Task: estimate the PBEsol result for In<sub>3</sub>AuAl<sub>3</sub>Ge<sub>2</sub> [P-62m, No. 189] (-1.2% biaxial strain in the (10-10) plane).
Answer: energy relative to the unstrained structure 1.358 meV/atom and average in-plane stress (σ<sub>xx</sub> + σ<sub>yy</sub>)/2 (tensile > 0) -0.857 GPa

Q: What does PET-OMat-S (machine-learned potential) give for U<sub>2</sub>Rh<sub>2</sub>Sn [P4/mbm, No. 127] (+3% biaxial strain in the (001) plane)?
A: The energy relative to the unstrained structure is 13.76 meV/atom and the average in-plane stress (σ<sub>xx</sub> + σ<sub>yy</sub>)/2 (tensile > 0) is 3.732 GPa.

Q: What does PBEsol give for La<sub>9</sub>Co<sub>2</sub>NiBi<sub>3</sub> [P-3m1, No. 164] (+2.4% uniaxial strain along [1-100], other dimensions held)?
A: The energy relative to the unstrained structure is 4.126 meV/atom and the tension-positive uniaxial stress is 1.795 GPa.

Q: What does MACE-MPA-0 (machine-learned potential) give for GeSe2 [I-42d] (-1.5% biaxial strain in the (110) plane)?
A: The energy relative to the unstrained structure is 1.230 meV/atom and the average in-plane stress (σ<sub>xx</sub> + σ<sub>yy</sub>)/2 (tensile > 0) is -0.462 GPa.